First-principles data

Formula; Case; Functional; Remark; Result
nitrogen dangling bond with three Ga neighbours plus an added H atom, near the interface of Si₃N₄ grown on the polar faces of GaN; 1.1 Å deep in GaN, interface 2, N-face (000-1) GaN/Si₃N₄; HSE; one site in one model; net spin moment (charge state 0) 0.00 μB
an O vacancy with added 2 H near the interface of amorphous HfO2 on amorphous Al2O3; 0.1 Å into the amorphous Al2O3 from interface 1; HSE; one site in one model; "net spin moment (charge state +1) 1 μB; largest Hirshfeld spin of one atom, on Al (charge state +1) 0.35 μB"
H at an interstitial site near the interface between the WSe₂ monolayer and its amorphous Al₂O₃ overlayer; within amorphous Al₂O₃, 3.3 Å off interface 2, attached to 1 O in charge state q = +1, to 2 Al in charge state q = -1; HSE06+D3(BJ); one site in one model; "net spin moment (charge state -1) 0.00 μB; length of the H atom's shortest bond, to Al (charge state -1) 1.797 Å; intrinsic atomic orbital (IAO) charge of the H atom (charge state -1) -0.26 e"
O vacancy with added H and F near the interface of amorphous HfO₂ on amorphous SiO₂; a-HfO₂ side of interface 1, d = 1.2 Å; HSE; one site in one model; net spin moment (charge state 0) 0.00 μB
an O vacancy near the interface of HfO2 on GaN(0001); 0.8 Å into the amorphous HfO2 from interface 1, the Ga face, (0001), of GaN against HfO2, at a site bonded to 1 Ga + 2 Hf; HSE; one site in one model; "net spin moment (charge state +1) 1 μB; shortest distance across the vacancy, Ga-Hf (charge state +1) 3.44 Å; largest Hirshfeld spin of one atom, on Ga (charge state +1) 0.38 μB"
a Si dangling bond (backed by two Si and one O) with B in place of the Si near the interface of HfO2/SiO2 on Si(001); 0.5 Å into the Si from interface 4, the lower (001) face of Si against SiO2; HSE; one site in one model; "net spin moment (charge state 0) 0.00 μB; length of the B atom's shortest bond, to O (charge state 0) 1.341 Å; intrinsic atomic orbital (IAO) charge of the B atom (charge state 0) 0.04 e"
As dangling bond (backed by two Ga and one In) with added OH near the interface of Al2O3 on In0.5Ga0.5As(110); 0.6 Å below interface 1 on the In₀.₅Ga₀.₅As side, top Al₂O₃/In₀.₅Ga₀.₅As(110) interface; HSE; "one site in one model; the passivant doesn't stay bonded at the defect; the defect moves or rebonds away from this site; its depth differs with its charge"; net spin moment (charge state -2) 0.00 μB
P on the In sublattice near the interface of an In₀.₅Ga₀.₅As film pseudomorphic to InP(001); 1.0 Å into InP from interface 1, local environment 2 As + 2 P; HSE; one site in one model; "net spin moment (charge state -1) 1 μB; length of the P atom's shortest bond, to P (charge state -1) 2.244 Å; intrinsic atomic orbital (IAO) charge of the P atom (charge state -1) -0.01 e; largest Hirshfeld spin of one atom, on P (charge state -1) 0.31 μB"
O vacancy near the interface of SiO₂ with the polar basal-plane faces of 4H-SiC, model 3; 2.7 Å into a-SiO₂ from interface 1 (a-SiO₂ on Si-face (0001) 4H-SiC), 2 Si neighbors; HSE; one site in one model; "net spin moment (charge state 0) 0.00 μB; shortest distance across the vacancy, Si-Si (charge state 0) 2.37 Å"
C_O accompanied by added H near the interface of an a-SiO₂ layer on a-InGaZnO₄ (model #2); a-InGaZnO₄ side of interface 1, d = 6.6 Å; HSE; one site in one model; net spin moment (charge state +1) 0.00 μB
W replacing Ga near the interface of an amorphous HfO₂ layer on amorphous InGa₃Zn₂O₈; 0.9 Å from interface 2 in a-InGa₃Zn₂O₈, coordinated by 4 O; HSE; one site in one model; "net spin moment (charge state +1) 0.00 μB; length of the W atom's shortest bond, to O (charge state +1) 1.772 Å; intrinsic atomic orbital (IAO) charge of the W atom (charge state +1) 1.59 e"
N_O near the Al₂O₃/GaN(0001) interface; interface 1: amorphous Al₂O₃ on the (0001) Ga-terminated face of GaN, site 1.1 Å into the Al₂O₃, bonded to 2 Al + 1 Ga; HSE; one site in one model; "net spin moment (charge state +5) 0.00 μB; length of the N atom's shortest bond, to O (charge state +5) 1.106 Å; intrinsic atomic orbital (IAO) charge of the N atom (charge state +5) 0.39 e"
interstitial H in the near-interface region of the HfO₂/In-terminated InP(001) system; 1.3 Å into the InP from interface 2, the lower cation-terminated (001) face of InP against HfO2, bonded to 1 O at charge +1, bonded to 1 Hf + 1 In at charge -1; HSE; one site in one model; "net spin moment (charge state 0) 1 μB; length of the H atom's shortest bond, to P (charge state 0) 1.517 Å; intrinsic atomic orbital (IAO) charge of the H atom (charge state 0) -0.08 e; largest Hirshfeld spin of one atom, on In (charge state 0) 0.25 μB"
regular As-As bond near the Al₂O₃/As-terminated GaAs(001) interface; 1.5 Å into the GaAs from interface 2, the lower As-terminated (001) face of GaAs against Al2O3, at a site bonded to 1 Al + 1 As + 2 Ga; HSE; one site in one model; "net spin moment (charge state 0) 0.00 μB; shortest distance across the site, As-As (charge state 0) 2.45 Å"
O vacancy with 2 H atoms added near the interface between orthorhombic Hf₀.₅Zr₀.₅O₂(100) and amorphous SiO₂; a-SiO₂ side of interface 1, d = 1.9 Å; HSE; one site in one model; net spin moment (charge state -2) 0.00 μB
Ga vacancy decorated with H near the interface of a pseudomorphic Al₀.₂₅Ga₀.₇₅N layer on GaN(0001); 4.2 Å into the Al0.25Ga0.75N from interface 1, the Ga face, (0001), of GaN against Al0.25Ga0.75N; HSE; "one site in one model; the defect moves or rebonds away from this site"; "net spin moment (charge state +2) 0.00 μB; length of the H atom's shortest bond, to N (charge state +2) 1.066 Å; intrinsic atomic orbital (IAO) charge of the H atom (charge state +2) 0.30 e"